We ran r²SCAN+rVV10 on S/Al(111) with 14.5 S atoms nm⁻² adsorbed on the originally clean surface (0.83 nm² supercell) (remark: a rebuilt layer, which a real surface needn't reach; from a provisional projection) and found that its average ICOHP of the S-Al bonds for added S coordinated to 3 Al is -4.87 eV and its average S–Al ICOBI of added S atoms coordinated to 3 Al is 0.70.